Relaxed structures from a DFT study of S substituting for Ti at the coincidence interface of C54 TiSi2(001) with N-terminated TiN(111)

They can include metastable forms and reference structures, such as a clean host or a free molecule. Learned potentials proposed many of the starting structures, and made any amorphous part.

A slab (N76Si80Ti97), relaxed in r2SCAN with the first 59 atoms held:
253
Lattice="11.873 4.1324 0 2.3153 12.3972 0 0 0 33.91" pbc="T T F"
Ti 6.746 12.921 12.448
Ti 1.578 0.713 12.522
Ti 6.043 2.951 12.542
Ti 7.681 5.336 12.515
Ti 4.798 5.538 12.549
Ti 12.162 7.48 12.549
Ti 9.275 7.725 12.517
Ti 6.421 7.929 12.505
Ti 3.5 8.15 12.505
Ti 7.993 10.312 12.549
Ti 5.175 10.5 12.481
Ti 3.167 3.127 12.57
Ti 10.599 5.1 12.567
Ti 1.856 5.755 12.616
Ti 10.864 10.109 12.579
Ti 2.295 10.737 12.608
Ti 12.488 12.507 12.615
Ti 9.603 12.75 12.583
Ti 11.27 15.127 12.567
N 4.554 2.164 13.589
N 1.678 2.338 13.645
N 10.671 6.753 13.614
N 7.794 7.007 13.595
N 2.052 7.411 13.627
N 6.182 4.607 13.705
N 6.521 9.55 13.667
N 10.901 11.841 13.749
N 5.36 12.186 13.702
N 9.073 4.479 13.825
N 9.327 9.389 13.814
N 3.772 9.729 13.78
N 8.017 12.063 13.768
N 2.46 12.357 13.805
N 9.78 14.42 13.758
N 12.162 9.112 13.855
N 12.675 14.261 13.866
N 3.288 4.793 14.218
N 4.884 7.175 14.187
Si 6.691 12.444 15.05
Si 4.202 8.616 15.145
Ti 4.228 11.303 15.128
Ti 9.151 11.1 15.164
Ti 4.386 2.995 15.349
Si 9.044 5.598 15.298
Si 4.327 5.831 15.348
Ti 6.818 7.095 15.321
Ti 11.35 15.359 15.311
Si 1.913 1.937 15.376
Si 6.701 4.378 15.406
Ti 11.506 7.205 15.37
Si 9.211 8.439 15.38
Si 6.61 9.917 15.395
Si 11.436 12.152 15.444
Si 13.279 13.705 15.445
Si 9.079 14.273 15.39
Si 11.72 4.642 15.452
Ti 1.909 7.104 15.523
Si 11.635 9.757 15.483
Si 2.072 4.324 15.581
N 0.057 0.026 6.52
N 4.558 2.206 6.512
N 1.672 2.425 6.52
N 9.057 4.37 6.523
N 6.173 4.591 6.523
N 3.288 4.813 6.53
N 10.67 6.77 6.522
N 7.788 6.981 6.512
N 4.9 7.196 6.518
N 2.019 7.417 6.542
N 12.283 9.168 6.538
N 9.408 9.379 6.518
N 6.522 9.592 6.504
N 3.632 9.807 6.517
N 11.026 11.769 6.539
N 8.145 11.99 6.509
N 5.254 12.208 6.5
N 12.634 14.158 6.536
N 9.763 14.379 6.526
Ti 3.053 1.477 7.331
Ti 12.047 5.822 7.349
Ti 9.166 6.039 7.343
Ti 6.284 6.261 7.342
Ti 7.902 8.651 7.332
Ti 5.017 8.867 7.333
Ti 9.516 11.044 7.347
Ti 6.636 11.263 7.318
Ti 3.754 11.476 7.332
Ti 8.251 13.658 7.337
Ti 7.55 3.651 7.351
Ti 4.666 3.869 7.351
Ti 1.787 4.086 7.361
Ti 3.4 6.478 7.363
Ti 10.783 8.431 7.354
Ti 2.137 9.083 7.37
Ti 12.395 10.827 7.383
Ti 11.133 13.433 7.368
Ti 12.748 15.825 7.355
N 1.559 0.751 8.874
N 6.064 2.924 8.875
N 3.172 3.152 8.881
N 10.56 5.099 8.886
N 7.687 5.311 8.88
N 4.786 5.532 8.894
N 1.904 5.752 8.906
N 12.167 7.501 8.886
N 9.288 7.712 8.881
N 6.401 7.917 8.867
N 3.519 8.138 8.885
N 10.9 10.106 8.91
N 8.028 10.32 8.868
N 5.136 10.539 8.858
N 2.256 10.748 8.89
N 12.513 12.495 8.912
N 9.646 12.714 8.891
N 6.759 12.938 8.865
N 11.266 15.103 8.9
Ti 4.561 2.233 10.02
Ti 1.671 2.425 10.041
Ti 9.067 4.371 10.035
Ti 10.676 6.762 10.037
Ti 7.778 6.968 10.024
Ti 4.897 7.191 10.023
Ti 9.405 9.376 10.03
Ti 6.518 9.588 10.017
Ti 3.638 9.8 10.035
Ti 8.146 11.988 10.008
Ti 5.249 12.2 9.986
Ti 9.763 14.391 10.037
Ti 6.175 4.595 10.07
Ti 3.294 4.816 10.069
Ti 2.022 7.401 10.095
Ti 12.289 9.165 10.065
Ti 11.026 11.773 10.091
Ti 2.378 12.409 10.06
Ti 12.65 14.152 10.068
N 6.644 11.252 11.228
N 3.058 1.486 11.259
N 7.57 3.651 11.299
N 4.665 3.881 11.309
N 1.793 4.09 11.321
N 12.067 5.813 11.29
N 9.186 6.041 11.294
N 6.273 6.253 11.291
N 3.397 6.466 11.327
N 10.784 8.451 11.298
N 7.893 8.651 11.267
N 5.026 8.847 11.255
N 2.135 9.081 11.327
N 9.499 11.059 11.322
N 3.772 11.46 11.295
N 11.13 13.45 11.332
N 8.259 13.67 11.263
N 12.772 15.82 11.328
N 12.389 10.828 11.353
Ti 3.096 9.138 17.384
Ti 7.899 9.156 17.429
Si 3.056 11.834 17.436
Si 7.862 11.91 17.412
Ti 5.54 13.339 17.385
Ti 10.286 5.031 17.459
Ti 5.528 5.076 17.515
Si 3.236 6.418 17.541
Si 5.499 7.81 17.5
Si 10.29 10.534 17.523
Si 5.511 10.645 17.451
Ti 10.243 13.293 17.459
Si 12.646 14.757 17.525
Si 5.584 2.328 17.601
Si 0.859 2.364 17.582
Si 3.189 3.643 17.587
Si 7.851 3.636 17.561
Si 7.986 6.453 17.557
Si 10.257 7.749 17.563
Ti 12.713 9.174 17.659
Si 12.581 11.847 17.695
Si 5.472 11.928 19.543
Ti 0.785 0.862 19.566
Si 10.326 6.417 19.63
Si 7.873 7.789 19.628
Ti 5.539 9.217 19.619
Si 3.188 10.541 19.591
Si 7.966 10.57 19.55
Si 3.214 2.279 19.728
Si 0.828 3.581 19.733
Si 5.454 3.631 19.724
Si 10.194 3.665 19.653
Ti 3.18 5.042 19.663
Ti 7.88 5.056 19.705
Si 5.535 6.518 19.699
Si 3.166 7.766 19.653
Ti 10.308 9.173 19.667
Si 10.227 11.902 19.657
Ti 7.847 13.279 19.679
Ti 12.624 13.337 19.687
Si 10.226 14.706 19.7
Si 12.757 10.585 19.772
Ti 6.76 11.181 21.65
Si 4.259 12.606 21.62
Si 11.426 5.519 21.674
Si 11.56 8.597 21.723
Si 2.155 8.656 21.681
Si 9.111 4.391 21.836
Si 2.008 5.45 21.843
Si 6.621 5.794 21.831
Ti 9.125 7.111 21.754
Si 6.803 8.549 21.777
Si 9.099 9.848 21.829
Si 4.35 9.948 21.801
Ti 11.473 11.251 21.844
Si 11.395 14.018 21.82
Ti 13.796 15.338 21.754
Ti 6.671 3.017 21.927
Si 4.367 4.576 21.865
Si 9.047 12.562 21.868
Si 6.482 13.693 21.865
Ti 1.939 2.878 22.019
Ti 4.307 7.185 22.052
Si 4.293 2.901 23.51
Si 11.206 6.998 23.519
Si 1.803 7.173 23.505
Ti 4.956 11.748 23.764
Si 11.546 4.158 23.914
Si 6.928 4.723 23.94
Si 9.003 5.752 23.939
Si 9.118 8.513 23.929
Si 11.677 9.816 23.889
Si 7.047 9.897 23.913
Si 11.489 12.698 23.907
Si 9.196 13.782 23.914
Ti 6.795 7.278 24.013
Si 4.854 9.068 23.999
Si 1.881 9.908 24.014
Ti 11.4 15.431 24.041
Ti 9.269 11.172 24.168
Ti 2.661 4.791 24.272
Si 1.117 2.752 25.133
Si 4.972 5.674 25.13
Ti 3.352 7.675 25.396
Ti 5.93 3.153 25.454
Si 3.7 10.242 25.666
Si 7.789 13.057 25.723
Ti 10.592 5.447 25.832
Ti 10.97 8.466 25.763
Si 3.431 12.69 25.762
Si 8.663 7.259 25.987
Ti 10.537 13.348 26.053
Si 12.867 12.347 26.172
Ti 13.133 14.986 26.306
Si 8.726 9.688 26.352
Si 10.938 10.839 26.392
Si 8.364 3.47 26.61
Si 8.923 11.825 27.461
Ti 8.816 14.304 27.743

A slab (N76SSi80Ti96), relaxed in r2SCAN with the first 59 atoms held:
253
Lattice="11.873 4.1324 0 2.3153 12.3972 0 0 0 33.91" pbc="T T F"
Ti 6.746 12.921 12.448
Ti 1.578 0.713 12.522
Ti 6.043 2.951 12.542
Ti 7.681 5.336 12.515
Ti 4.798 5.538 12.549
Ti 12.162 7.48 12.549
Ti 9.275 7.725 12.517
Ti 6.421 7.929 12.505
Ti 3.5 8.15 12.505
Ti 7.993 10.312 12.549
Ti 5.175 10.5 12.481
Ti 3.167 3.127 12.57
Ti 10.599 5.1 12.567
Ti 1.856 5.755 12.616
Ti 10.864 10.109 12.579
Ti 2.295 10.737 12.608
Ti 12.488 12.507 12.615
Ti 9.603 12.75 12.583
Ti 11.27 15.127 12.567
N 4.554 2.164 13.589
N 1.678 2.338 13.645
N 10.671 6.753 13.614
N 7.794 7.007 13.595
N 2.052 7.411 13.627
N 6.182 4.607 13.705
N 6.521 9.55 13.667
N 10.901 11.841 13.749
N 5.36 12.186 13.702
N 9.073 4.479 13.825
N 9.327 9.389 13.814
N 3.772 9.729 13.78
N 8.017 12.063 13.768
N 2.46 12.357 13.805
N 9.78 14.42 13.758
N 12.162 9.112 13.855
N 12.675 14.261 13.866
N 3.288 4.793 14.218
N 4.884 7.175 14.187
Si 6.691 12.444 15.05
Si 4.202 8.616 15.145
Ti 4.228 11.303 15.128
Ti 9.151 11.1 15.164
Ti 4.386 2.995 15.349
Si 9.044 5.598 15.298
Si 4.327 5.831 15.348
Ti 6.818 7.095 15.321
Ti 11.35 15.359 15.311
Si 1.913 1.937 15.376
Si 6.701 4.378 15.406
Ti 11.506 7.205 15.37
Si 9.211 8.439 15.38
Si 6.61 9.917 15.395
Si 11.436 12.152 15.444
Si 13.279 13.705 15.445
Si 9.079 14.273 15.39
Si 11.72 4.642 15.452
Ti 1.909 7.104 15.523
Si 11.635 9.757 15.483
Si 2.072 4.324 15.581
N 0.057 0.026 6.519
N 4.558 2.206 6.512
N 1.672 2.425 6.52
N 9.057 4.37 6.523
N 6.173 4.591 6.523
N 3.288 4.813 6.53
N 10.67 6.77 6.522
N 7.788 6.982 6.512
N 4.901 7.196 6.518
N 2.02 7.417 6.542
N 12.283 9.168 6.538
N 9.409 9.379 6.518
N 6.522 9.592 6.503
N 3.632 9.807 6.517
N 11.026 11.769 6.539
N 8.145 11.99 6.509
N 5.254 12.208 6.5
N 12.634 14.158 6.536
N 9.763 14.379 6.526
Ti 3.053 1.477 7.331
Ti 12.047 5.822 7.35
Ti 9.166 6.039 7.343
Ti 6.284 6.261 7.342
Ti 7.902 8.651 7.332
Ti 5.017 8.867 7.332
Ti 9.516 11.044 7.347
Ti 6.636 11.263 7.318
Ti 3.754 11.476 7.332
Ti 8.251 13.658 7.337
Ti 7.55 3.651 7.351
Ti 4.667 3.869 7.351
Ti 1.787 4.086 7.361
Ti 3.4 6.478 7.363
Ti 10.783 8.431 7.354
Ti 2.137 9.083 7.37
Ti 12.396 10.827 7.383
Ti 11.133 13.433 7.368
Ti 12.748 15.825 7.355
N 1.559 0.751 8.874
N 6.064 2.924 8.875
N 3.172 3.153 8.881
N 10.56 5.099 8.886
N 7.687 5.311 8.88
N 4.786 5.532 8.894
N 1.904 5.752 8.906
N 12.167 7.501 8.886
N 9.288 7.712 8.881
N 6.401 7.917 8.867
N 3.519 8.138 8.885
N 10.9 10.107 8.91
N 8.029 10.32 8.868
N 5.136 10.539 8.857
N 2.256 10.748 8.89
N 12.513 12.495 8.912
N 9.646 12.714 8.891
N 6.759 12.938 8.865
N 11.266 15.103 8.901
Ti 4.561 2.233 10.02
Ti 1.672 2.424 10.042
Ti 9.066 4.371 10.035
Ti 10.677 6.762 10.037
Ti 7.778 6.968 10.024
Ti 4.897 7.191 10.023
Ti 9.405 9.376 10.03
Ti 6.518 9.589 10.017
Ti 3.638 9.8 10.035
Ti 8.145 11.988 10.008
Ti 5.249 12.2 9.986
Ti 9.764 14.391 10.037
Ti 6.175 4.596 10.07
Ti 3.294 4.816 10.069
Ti 2.022 7.402 10.095
Ti 12.288 9.165 10.065
Ti 11.026 11.773 10.091
Ti 2.378 12.409 10.06
Ti 12.65 14.152 10.068
N 6.644 11.252 11.228
N 3.058 1.486 11.259
N 7.57 3.651 11.299
N 4.665 3.881 11.309
N 1.793 4.09 11.32
N 12.067 5.813 11.29
N 9.186 6.041 11.294
N 6.272 6.253 11.291
N 3.397 6.466 11.327
N 10.784 8.451 11.298
N 7.893 8.651 11.267
N 5.026 8.847 11.256
N 2.135 9.081 11.327
N 9.499 11.059 11.322
N 3.772 11.46 11.295
N 11.129 13.45 11.332
N 8.259 13.67 11.264
N 12.772 15.82 11.328
N 12.388 10.828 11.353
Ti 3.1 9.144 17.378
Ti 7.9 9.157 17.442
Si 3.064 11.845 17.447
Si 7.861 11.897 17.417
Ti 5.543 13.33 17.398
Ti 10.285 5.035 17.463
Ti 5.529 5.082 17.512
Si 3.241 6.422 17.53
Si 5.502 7.811 17.516
Si 10.286 10.534 17.506
Si 5.519 10.64 17.472
Ti 10.243 13.298 17.453
Si 12.651 14.769 17.518
Si 5.585 2.344 17.592
Si 0.854 2.35 17.581
Si 3.194 3.646 17.576
Si 7.853 3.644 17.565
Si 7.985 6.455 17.567
Si 10.254 7.733 17.558
Ti 12.718 9.179 17.654
Si 12.588 11.856 17.687
Ti 0.801 0.865 19.591
Ti 3.186 5.047 19.644
Si 3.195 7.767 19.627
Ti 10.304 9.17 19.626
Si 3.2 10.553 19.595
Si 7.954 10.565 19.589
Si 5.489 11.913 19.59
Si 10.25 11.897 19.629
Ti 7.852 13.285 19.65
Si 3.212 2.279 19.701
Si 0.824 3.58 19.709
Si 5.447 3.638 19.717
Si 10.201 3.671 19.659
Ti 7.879 5.053 19.717
Si 10.324 6.423 19.654
Si 5.548 6.512 19.722
Si 7.872 7.779 19.658
Ti 5.54 9.214 19.654
Ti 12.626 13.353 19.666
Si 10.227 14.711 19.695
Si 12.757 10.602 19.759
Si 2.165 8.677 21.615
Si 11.396 5.497 21.693
Si 11.549 8.616 21.665
Si 4.269 12.551 21.666
Si 9.122 4.385 21.845
Si 2.011 5.451 21.796
Ti 9.121 7.085 21.817
Si 6.819 8.555 21.817
Si 9.112 9.789 21.777
Si 4.357 9.975 21.841
Ti 6.791 11.188 21.765
Ti 11.48 11.265 21.843
Si 9.077 12.572 21.759
Si 6.507 13.726 21.802
Si 11.411 14.011 21.83
Ti 13.787 15.354 21.774
Ti 6.657 3.042 21.911
Si 4.352 4.588 21.884
Si 6.633 5.789 21.863
Ti 1.939 2.861 21.954
Ti 4.33 7.202 22.073
Si 11.298 7.088 23.446
Si 1.813 7.192 23.397
Si 4.175 2.866 23.525
Si 11.802 9.752 23.848
Si 9.217 13.794 23.794
Si 1.894 9.743 23.877
Ti 9.421 11.171 23.898
Ti 5.122 12.045 23.944
Si 6.917 4.721 23.983
Ti 6.848 7.297 24.042
Si 9.191 8.535 23.997
Ti 11.371 15.374 24.02
Si 9.066 5.651 24.062
Si 4.903 9.21 24.085
Si 11.537 12.746 24.069
Ti 2.709 4.913 24.212
Si 7.166 9.975 24.216
Si 13.902 16.259 24.175
Si 1.581 2.634 24.608
Si 4.939 5.831 24.999
Si 7.355 13.033 25.288
Ti 5.825 3.1 25.392
Ti 3.16 7.821 25.366
Si 3.508 10.416 25.643
Ti 11.251 8.303 25.757
Si 1.168 0.556 25.856
Si 8.731 7.152 25.943
Ti 9.981 13.042 26.029
Ti 10.445 4.989 26.204
Ti 12.774 14.303 26.2
Si 8.07 11.04 26.329
Si 12.432 11.836 26.345
Si 10.419 10.542 26.397
Si 8.175 3.167 26.477
Si 10.248 7.034 27.627
S 9.848 3.461 27.924

A slab (N76SSi80Ti96), relaxed in r2SCAN with the first 59 atoms held:
253
Lattice="11.873 4.1324 0 2.3153 12.3972 0 0 0 33.91" pbc="T T F"
Ti 6.746 12.921 12.448
Ti 1.578 0.713 12.522
Ti 6.043 2.951 12.542
Ti 7.681 5.336 12.515
Ti 4.798 5.538 12.549
Ti 12.162 7.48 12.549
Ti 9.275 7.725 12.517
Ti 6.421 7.929 12.505
Ti 3.5 8.15 12.505
Ti 7.993 10.312 12.549
Ti 5.175 10.5 12.481
Ti 3.167 3.127 12.57
Ti 10.599 5.1 12.567
Ti 1.856 5.755 12.616
Ti 10.864 10.109 12.579
Ti 2.295 10.737 12.608
Ti 12.488 12.507 12.615
Ti 9.603 12.75 12.583
Ti 11.27 15.127 12.567
N 4.554 2.164 13.589
N 1.678 2.338 13.645
N 10.671 6.753 13.614
N 7.794 7.007 13.595
N 2.052 7.411 13.627
N 6.182 4.607 13.705
N 6.521 9.55 13.667
N 10.901 11.841 13.749
N 5.36 12.186 13.702
N 9.073 4.479 13.825
N 9.327 9.389 13.814
N 3.772 9.729 13.78
N 8.017 12.063 13.768
N 2.46 12.357 13.805
N 9.78 14.42 13.758
N 12.162 9.112 13.855
N 12.675 14.261 13.866
N 3.288 4.793 14.218
N 4.884 7.175 14.187
Si 6.691 12.444 15.05
Si 4.202 8.616 15.145
Ti 4.228 11.303 15.128
Ti 9.151 11.1 15.164
Ti 4.386 2.995 15.349
Si 9.044 5.598 15.298
Si 4.327 5.831 15.348
Ti 6.818 7.095 15.321
Ti 11.35 15.359 15.311
Si 1.913 1.937 15.376
Si 6.701 4.378 15.406
Ti 11.506 7.205 15.37
Si 9.211 8.439 15.38
Si 6.61 9.917 15.395
Si 11.436 12.152 15.444
Si 13.279 13.705 15.445
Si 9.079 14.273 15.39
Si 11.72 4.642 15.452
Ti 1.909 7.104 15.523
Si 11.635 9.757 15.483
Si 2.072 4.324 15.581
N 0.057 0.026 6.52
N 4.558 2.206 6.512
N 1.672 2.425 6.52
N 9.057 4.37 6.523
N 6.173 4.59 6.523
N 3.288 4.813 6.53
N 10.67 6.77 6.522
N 7.788 6.981 6.512
N 4.9 7.196 6.518
N 2.019 7.417 6.542
N 12.283 9.168 6.538
N 9.408 9.379 6.518
N 6.522 9.592 6.503
N 3.632 9.807 6.517
N 11.026 11.769 6.539
N 8.145 11.99 6.509
N 5.254 12.208 6.5
N 12.634 14.158 6.536
N 9.763 14.379 6.526
Ti 3.053 1.476 7.331
Ti 12.047 5.822 7.35
Ti 9.166 6.039 7.343
Ti 6.284 6.261 7.342
Ti 7.902 8.651 7.332
Ti 5.017 8.867 7.333
Ti 9.516 11.044 7.347
Ti 6.636 11.263 7.317
Ti 3.754 11.476 7.332
Ti 8.251 13.658 7.337
Ti 7.55 3.651 7.351
Ti 4.666 3.869 7.351
Ti 1.787 4.086 7.361
Ti 3.4 6.478 7.363
Ti 10.783 8.431 7.354
Ti 2.137 9.083 7.37
Ti 12.395 10.826 7.383
Ti 11.133 13.433 7.368
Ti 12.748 15.825 7.355
N 1.559 0.751 8.874
N 6.064 2.924 8.876
N 3.172 3.152 8.881
N 10.56 5.099 8.886
N 7.686 5.311 8.879
N 4.787 5.532 8.894
N 1.904 5.752 8.906
N 12.167 7.501 8.886
N 9.288 7.712 8.881
N 6.401 7.917 8.867
N 3.519 8.138 8.885
N 10.9 10.106 8.911
N 8.028 10.32 8.867
N 5.136 10.54 8.857
N 2.256 10.748 8.89
N 12.513 12.495 8.912
N 9.646 12.714 8.892
N 6.759 12.938 8.865
N 11.265 15.103 8.901
Ti 4.561 2.233 10.02
Ti 1.671 2.424 10.043
Ti 9.066 4.371 10.035
Ti 10.676 6.762 10.038
Ti 7.778 6.968 10.023
Ti 4.896 7.191 10.023
Ti 9.405 9.376 10.03
Ti 6.517 9.588 10.017
Ti 3.638 9.8 10.036
Ti 8.145 11.987 10.008
Ti 5.249 12.2 9.986
Ti 9.763 14.391 10.037
Ti 6.174 4.595 10.07
Ti 3.294 4.816 10.069
Ti 2.022 7.401 10.095
Ti 12.288 9.164 10.065
Ti 11.026 11.773 10.091
Ti 2.378 12.409 10.059
Ti 12.65 14.152 10.068
N 6.644 11.252 11.228
N 3.058 1.486 11.259
N 7.57 3.651 11.299
N 4.665 3.881 11.309
N 1.793 4.089 11.321
N 12.067 5.813 11.29
N 9.186 6.041 11.294
N 6.273 6.252 11.291
N 3.397 6.466 11.327
N 10.784 8.451 11.298
N 7.893 8.651 11.267
N 5.026 8.847 11.255
N 2.135 9.081 11.327
N 9.498 11.059 11.322
N 3.772 11.46 11.295
N 11.13 13.45 11.332
N 8.259 13.67 11.264
N 12.772 15.82 11.328
N 12.388 10.828 11.353
Ti 3.1 9.142 17.392
Ti 7.895 9.153 17.433
Si 7.864 11.903 17.4
Ti 5.546 13.334 17.396
Ti 10.245 13.303 17.444
Ti 10.288 5.035 17.463
Ti 5.531 5.081 17.507
Si 3.241 6.427 17.547
Si 5.499 7.81 17.507
Si 10.28 10.538 17.501
Si 5.513 10.643 17.465
Si 3.063 11.845 17.459
Si 12.65 14.765 17.524
Si 0.857 2.335 17.594
Si 5.582 2.352 17.587
Si 3.195 3.663 17.579
Si 7.854 3.652 17.563
Si 7.985 6.447 17.564
Si 10.256 7.733 17.551
Ti 12.713 9.168 17.649
Si 12.589 11.852 17.69
Ti 0.798 0.861 19.626
Si 10.329 6.436 19.636
Si 7.88 7.778 19.636
Ti 5.539 9.205 19.633
Ti 10.325 9.171 19.617
Si 3.212 10.539 19.619
Si 7.948 10.573 19.56
Si 5.473 11.917 19.581
Si 10.245 11.902 19.615
Ti 7.85 13.288 19.628
Si 3.185 2.308 19.685
Si 0.824 3.571 19.725
Si 5.464 3.651 19.716
Si 10.203 3.667 19.66
Ti 3.179 5.048 19.673
Ti 7.883 5.052 19.724
Si 5.531 6.509 19.695
Si 3.149 7.775 19.668
Ti 12.629 13.346 19.674
Si 10.246 14.713 19.687
Si 12.768 10.588 19.754
Si 11.415 5.565 21.701
Si 2.103 8.662 21.723
Si 11.602 8.665 21.669
Si 9.104 9.81 21.701
Ti 6.777 11.239 21.715
Si 4.345 12.572 21.719
Si 6.51 13.837 21.734
Si 6.622 5.798 21.849
Ti 9.12 7.081 21.803
Si 6.791 8.531 21.783
Si 4.369 9.869 21.841
Ti 11.498 11.294 21.802
Si 9.103 12.638 21.758
Si 11.401 13.996 21.846
Ti 13.815 15.37 21.758
Ti 6.673 2.98 21.907
Si 9.099 4.375 21.866
Si 4.368 4.565 21.869
Si 2.03 5.529 21.892
Ti 1.948 2.922 22.016
Ti 4.292 7.156 22.018
Si 4.316 2.907 23.535
Si 11.237 7.161 23.488
Si 1.772 7.306 23.627
Si 11.659 9.899 23.819
Ti 9.346 11.1 23.84
Si 11.625 4.332 23.87
Si 6.961 4.633 23.895
Si 9.152 8.565 23.891
Si 6.964 9.851 23.858
Ti 4.622 11.435 23.933
Si 9.056 13.65 23.944
Si 9.134 5.693 24.026
Ti 6.865 7.235 24.043
Si 11.308 12.749 24.026
Si 13.759 14.28 23.976
Ti 11.355 15.382 24.033
Si 4.796 8.826 24.067
Ti 2.67 4.84 24.379
Si 7.189 12.048 24.896
Si 1.179 2.764 24.958
Si 5.212 5.466 25.302
Ti 6.012 3.045 25.513
Ti 3.46 7.263 25.515
Si 1.201 0.472 25.72
Si 3.452 9.879 25.718
Ti 11.077 8.614 25.779
Ti 12.812 13.183 26.029
Ti 10.584 4.988 26.066
Si 1.188 6.303 26.135
Si 8.308 8.224 26.106
Si 10.842 11.412 26.089
Ti 7.88 5.35 26.23
Si 8.538 10.657 26.481
Si 11.338 15.326 26.628
Si 9.738 6.929 27.352
S 7.098 3.394 27.602
